1. Zr₉S₂ (space group P2₁/c, monoclinic): r²SCAN formation energy -0.6 eV/atom
2. HgCd₃In₂As₂S₄ (space group P1, triclinic): HSE06 formation energy -0.5 eV/atom
3. HgMoAsPSe₂ (space group P3m1, trigonal), spin polarisation off: r²SCAN+rVV10 formation energy -0.3 eV/atom
4. Y2MoRu3 (space group R-3m): r²SCAN formation energy -0.3 eV/atom
5. CaSiTeO6 (space group P-6c2): r²SCAN formation energy -2.3 eV/atom
6. BiBO₃ (space group P2₁/c, monoclinic): PBE0 formation energy -1.9 eV/atom
7. Be5PoTe4 (space group I-4): r²SCAN+rVV10 formation energy -0.4 eV/atom
8. Sc15Sb17S48 (space group P1): r²SCAN formation energy -1.1 eV/atom